tetragonal Ba2 S1 Se1 (space group P4/mmm); r²SCAN; direction-averaged n(0): 2.137; birefringence (ne − no): -0.002
rhombohedral Cd1 Mg1 O2 (space group R3̄m); r²SCAN; direction-averaged n(0): 2.045; birefringence (ne − no): 0.035